## iron tantalum selenide (FeTaSe₄) [Cm, no. 8], ultrathin sheet, 1 layer
PBE+D3(BJ) results
average DOS within approximately ±0.2 eV of the Fermi level: 0.277 states/eV per atom